First-principles data

1. vitreous SiO2, reaction Si-O + H2 → Si-H + H-O of one molecule with one Si-O bond, mean over 3 typical bonds: r2SCAN on r2SCAN+rVV10 geometries (remark: barely checked against measurements; a learned potential made the glass; probably about 0.2 eV too low, to judge by coupled cluster on molecules) ΔE‡ (relative to the separated gas molecule and glass) 2.74 eV, energy barrier relative to the most stable pre-reaction complex at the bond 2.76 eV
2. clean Ru(0001), reaction C6H13S* + H2 → HexSH + H* at a full inhibitor layer of hexanethiol (bound by HexSH → C6H13S* + ½ H2; 5.7 per nm²), 1.57 nm² cell: rev-vdW-DF2//r2SCAN+rVV10 (remark: r2SCAN+rVV10 missed its lab check on layers' densities and losses; a higher saddle may lie on the way; a lower path may exist) saddle-point energy relative to the isolated reactants 1.00 eV, largest barrier from any local minimum along the path 0.90 eV
3. clean W(110), reaction Hf(OtBu)4 → Hf(OtBu)3* + OtBu* (Hf(OtBu)4 = tetrakis(tert-butoxo)hafnium) at a full inhibitor layer of ethanol (bound by EtOH → C2H5O* + ½ H2; 6.7 per nm²), 1.48 nm² cell: r2SCAN+rVV10 (remark: not checked against measurements; from a constrained structure, not a true saddle) saddle-point energy relative to the isolated reactants 6.23 eV, activation energy from the adsorbed state 7.01 eV, ΔE‡ shift of the TS level by the inhibitor (inhibited − uninhibited, best site on each) 9.13 eV
4. pristine (100) surface of TiN, reaction Mo(cht)(CO)3 → Mo(cht)(CO)2* + CO* (Mo(cht)(CO)3 = tricarbonyl(cycloheptatriene)molybdenum) at a full inhibitor layer of butanethiol (bound by BuSH → C4H9S* + ½ H2; 5.6 per nm²), 1.78 nm² cell: optB88-vdW//r2SCAN+rVV10 (remark: not checked against measurements; from a constrained structure, not a true saddle; its electronic state is in doubt; the reference layer relaxed to a lower form) saddle-point energy relative to the isolated reactants 6.43 eV, activation energy from the adsorbed state 7.02 eV, ΔE‡ shift of the TS level by the inhibitor (inhibited − uninhibited, best site on each) 7.28 eV